Computed values

Q: What does hybrid DFT (HSE06) give for Au3Cu [I4/mmm] (+2.4% biaxial strain in the (100) plane)?
A: The lowest optical phonon at the zone centre (negative if imaginary) is 70.13 cm⁻¹.

Task: estimate the hybrid DFT (HSE06) result for Al$_3$NbV$_2$ [No. 12].
Answer: density of states within about 0.2 eV of the Fermi level 0.441 states/eV per atom

Task: estimate the DFT (r2SCAN) result for Fe$_2$MnTi$_3$ [No. 123] (at 8 GPa).
Answer: change in volume -4.080 %

Task: estimate the MACE-MPA-0 (machine-learned potential) result for GeO$_4$Sn [No. 109].
Answer: energy of mixing from GeO2 and SnO2 in the P42/mnm structure 41.70 meV/atom

Q: What does MACE-MPA-0 (machine-learned potential) give for Pb3Zn2HgTe6 [C2/m] (on the lattice of Pb3Sn2HgTe6) (remark: without LO-TO splitting)?
A: The highest zone-center phonon is 174 cm-1.

Q: What does DFT (PBEsol) give for Ba4H4At3Cl [I4mm]?
A: The formation energy is -1.33 eV/atom.

Task: estimate the DFT (r2SCAN) result for AgI$_4$K$_2$Tl [No. 10] (remark: without LO-TO splitting).
Answer: highest zone-center phonon 137 cm-1

Q: What does rVV10 give for BrI$_3$Sn [No. 4] (at 4 GPa)?
A: The lowest optical phonon at the zone centre (negative if imaginary) is 11.42 cm⁻¹.